Computed values

The reaction Ru(C5H5)* + H2 → RuH* + CpH on amorphous SiO2 with 4.1 OH per nm², carrying the product of O-H* + RuCp2 → O-Ru(C5H5)* + CpH (1.45 nm² supercell, gas pressure 10 Pa) was studied in transition-state theory on optB88-vdW//r2SCAN+rVV10 (remark: not checked against measurements; a lower path may exist; a structure isn't fully relaxed; one patch of a glass that a learned potential made; the precursor's own reaction is doubtful; the slab has a lower form), where its Arrhenius activation energy of the reaction from the adsorbed state (250 °C) equals 1.28 eV, its log10 of the rate constant of the reaction from the adsorbed state in s⁻¹ (250 °C) equals 0.1, its log10 of the reverse rate constant in s⁻¹ (250 °C) equals 5.6 and its log10 of the forward rate per site in s⁻¹, ignoring the reverse reaction (250 °C) equals -7.8.
The reaction [CHO2]* + Ru(tmm)(CO)3 → [CHO2]Ru(tmm)(CO)2* + CO (Ru(tmm)(CO)3 = tricarbonyl(trimethylenemethane)ruthenium) at a full inhibitor layer of HCOOH (bound by HCOOH + NH2* → CHO2* + NH3; 4.3 per nm²), less one molecule per cell, on amorphous Si3N4 surface with 4.3 NH2 nm⁻² and 4.3 NH nm⁻² (1.16 nm² supercell, gas pressure 10 Pa) was studied in transition-state theory on optB88-vdW//r2SCAN+rVV10 (remark: not checked against measurements; its edge-sharing tetrahedra may be unusually reactive; one patch of a glass that a learned potential made; the slab has a lower form; with estimated vibrations), where its Arrhenius activation energy of the reaction from the adsorbed state (250 °C) equals 1.55 eV, its log10 of the rate constant of the reaction from the adsorbed state in s⁻¹ (250 °C) equals -1.4, its log10 of the reverse rate constant in s⁻¹ (250 °C) equals 7.6, its Arrhenius activation energy of desorption of the gaseous product (250 °C) equals 0.19 eV, its log10 of the rate constant of desorption of the gaseous product in s⁻¹ (250 °C) equals 12.4 and its log10 of the reaction probability per collision (250 °C) equals -12.5.
Within transition-state theory on r2SCAN+rVV10, the reaction Hf(NEtMe)4 → C12H31HfN4* + H* (by C-H scission; Hf(NEtMe)4 = tetrakis(ethylmethylamido)hafnium) at a full inhibitor layer of acetic acid (bound by AcOH → C2H3O2* + ½ H2; 7.6 per nm²), less one molecule per cell, on bare Ru(0001) (1.57 nm² cell, gas at 10 Pa) (remark: not checked against measurements; with estimated vibrations) is found to have a Arrhenius activation energy of the reaction from the adsorbed state (250 °C) of 0.84 eV, a log10 of the prefactor of the reaction from the adsorbed state in s⁻¹ (250 °C) of 9.7, a log10 of the rate constant of the reaction from the adsorbed state in s⁻¹ (250 °C) of 1.6, a log10 of the reverse rate constant in s⁻¹ (250 °C) of 12.0 and a log10 of the reaction probability per collision (250 °C) of -12.8.
Within transition-state theory on r2SCAN+rVV10, the reaction [C4H9S]* + TaCl5 → Cl* + [C4H9S]TaCl4* at a full inhibitor layer of butanethiol (bound by BuSH → C4H9S* + ½ H2; 5.9 per nm²), less one molecule per cell, on bare Mo(110) surface (1.54 nm² supercell, gas pressure 10 Pa) (remark: not checked against measurements; from a constrained structure, not a true saddle; the adsorbed precursor is ionized, so this holds only at about one per cell; the top may be a constrained point on the way into the layer; with estimated vibrations) is found to have a Arrhenius activation energy of the reaction from the adsorbed state (400 °C) of 1.19 eV, a log10 of the prefactor of the reaction from the adsorbed state in s⁻¹ (400 °C) of 12.6 and a log10 of the rate constant of the reaction from the adsorbed state in s⁻¹ (400 °C) of 3.8.
The reaction OH* + iPrOH → OiPr* + H2O (iPrOH = isopropanol) on amorphous HfO2 surface with an OH density of 6.7 nm⁻² (1.19 nm² supercell, gas pressure 10 Pa) was studied in transition-state theory on rev-vdW-DF2//r2SCAN+rVV10 (remark: this method missed its lab check on sticking probabilities; one patch of a glass that a learned potential made), where its Arrhenius activation energy of the reaction from the adsorbed state (250 °C) equals 0.38 eV, its log10 of the rate constant of the reaction from the adsorbed state in s⁻¹ (250 °C) equals 9.1, its log10 of the reverse rate constant in s⁻¹ (250 °C) equals 10.3 and its log10 of the reaction probability per collision (250 °C) equals -0.8.
The reaction O-H* + MoCl5 → O-MoCl4* + HCl at a full inhibitor layer of acetylacetone (enol) (bound by Hacac + OH* → C5H7O2* + H2O; 3.6 per nm²) on amorphous Al2O3 surface with an OH density of 7.2 nm⁻² (1.11 nm² supercell, gas pressure 10 Pa) was studied in transition-state theory on optB88-vdW//r2SCAN+rVV10 (remark: not checked against measurements; a surface atom is drawn up, over an unknown barrier; an unconfirmed saddle; one patch of a glass that a learned potential made; the adsorbed precursor is ionized, so this holds only at about one per cell; the slab has a lower form; with estimated vibrations), where its Arrhenius activation energy of the reaction from the adsorbed state (400 °C) equals 1.86 eV and its log10 of the rate constant of the reaction from the adsorbed state in s⁻¹ (400 °C) equals -3.6.
The reaction HfI4 → HfI3* + I* at a full inhibitor layer of acetic acid (bound by AcOH → C2H3O2* + ½ H2; 7.4 per nm²), less one molecule per cell, on bare W(110) surface (1.48 nm² supercell, gas pressure 10 Pa) was studied in transition-state theory on r2SCAN+rVV10 (remark: not checked against measurements; the inhibitors move aside, over an unknown barrier; with estimated vibrations), where its Arrhenius activation energy of the reaction from the adsorbed state (250 °C) equals 1.50 eV, its log10 of the prefactor of the reaction from the adsorbed state in s⁻¹ (250 °C) equals 12.1, its log10 of the rate constant of the reaction from the adsorbed state in s⁻¹ (250 °C) equals -2.3, its log10 of the reverse rate constant in s⁻¹ (250 °C) equals 11.5 and its log10 of the forward rate per site in s⁻¹, ignoring the reverse reaction (250 °C) equals -12.0.
Within transition-state theory on rev-vdW-DF2//r2SCAN+rVV10, the reaction [C4H10N]* + MoCl5 → Cl* + [C4H10N]MoCl4 at a full inhibitor layer of butylamine (bound by BuNH2 → C4H10N* + ½ H2; 5.6 per nm²) on bare TiN(100) surface (1.78 nm² supercell, gas pressure 10 Pa) (remark: not checked against measurements; from a constrained structure, not a true saddle; the adsorbed precursor is ionized, so this holds only at about one per cell; the top may be a constrained point on the way into the layer; with estimated vibrations) is found to have a Arrhenius activation energy of the reaction from the adsorbed state (400 °C) of 1.02 eV and a log10 of the rate constant of the reaction from the adsorbed state in s⁻¹ (400 °C) of 4.5.
Within transition-state theory on rev-vdW-DF2//r2SCAN+rVV10, the reaction RuO4 → RuO3* + O* at a full inhibitor layer of 1-hexyne (bound by BuCCH → C6H9* + ½ H2; 6.1 per nm²) on bare Cu(111) surface (1.48 nm² supercell, gas pressure 10 Pa) (remark: not checked against measurements; each molecule is taken to wait as the bound ion; from a constrained structure, not a true saddle; the adsorbed precursor is ionized, so this holds only at about one per cell; the inhibitors move aside, over an unknown barrier; the rate leaves out the wait in a deeper state, so may be far too fast; the top may be a constrained point on the way into the layer; with estimated vibrations) is found to have a Arrhenius activation energy of the reaction from the adsorbed state (250 °C) of 1.50 eV and a log10 of the rate constant of the reaction from the adsorbed state in s⁻¹ (250 °C) of -2.4.